Computed values

formula  symmetry  system  functional  result  lab value
Ba7HgO28Sr6  P1  (02-1) surface  r²SCAN  E_surf 0.37 J/m2  -
rhodium aluminide  Pnma  -  r²SCAN  atomic volume 14.4 Å³/atom  -
ZrTiSe4  P2/m  -  vdW-DF3-opt2  mass density 5.47 g/cm3; energy relative to the most stable decomposition products 19 meV per atom; N(EF) 0.20 per eV per atom  -
tetragonal dysprosium niobate  -  -  r²SCAN  atomic volume 12.3 Å³/atom  -
vanadium diboride  R-3m  -  r²SCAN  K0 275 GPa  VB2 (P6/mmm): bulk modulus = 322 GPa
AsNaS2  C2/c  -  r²SCAN  elastic shear modulus 16 GPa; Young's modulus E 39 GPa  -
GaO4Pa  P2/c  neutral oxygen vacancy  r²SCAN  change in total supercell magnetisation on introducing a vacancy 0.00 μ_B  -
FeZr6Br12  R-3  (3-2-12) surface  r2SCAN+rVV10  E_surf 0.25 J/m2  -